DFT results

1. Mo<sub>2</sub>Se<sub>3</sub>Te in P3m1, 15% unlike-species pairs, P3m1 ordering: PBE+D3(BJ) energy per atom referenced to the P3m1-ordered phase with 6% unlike pairs -0.149 meV atom⁻¹